{"formula": "MgTiO3", "sg": "P-1", "xc": "r2SCAN", "mean phonon frequency (Mg) [cm-1]": 335, "mean phonon frequency (Ti) [cm-1]": 361, "mean phonon frequency (O) [cm-1]": 451}